1. CoCu3 (Cmcm): MACE-MPA-0 (machine-learned potential) lowest zone-centre optic mode frequency (negative when imaginary) 109.7 cm⁻¹
2. Th2SbN2 (I4/mmm, no. 139), bismuth dopant on an antimony site, under -2% of biaxial strain in the (001) plane, 1 in 5: MACE-MPA-0 (machine-learned potential) substitution energy 0.16 eV
3. BaClBr(100) surface (P4/nmm, no. 129), 4.9 Å film: GGA-PBEsol computed direct gap E_g,dir 5.179 eV
4. 6R-CaSi2 (R-3m), Ga substituting for Si (site 1 of 2), 1 in 16: LDA (remark: doubtful: it includes the strain energy of another functional's geometry) substitution energy -0.10 eV